Within PET-OMat-S (machine-learned potential), Ca1 Co1 Ge2 Mn1 [I-4m2] (+1% biaxial strain in the (001) plane) is found to have a lowest optical phonon at the zone centre (negative if imaginary) of 104.5 cm⁻¹.

Within LAK, Al2 W1 Zn1 [I-4m2] is found to have a density of states within about 0.2 eV of the Fermi level of 0.124 states/eV per atom.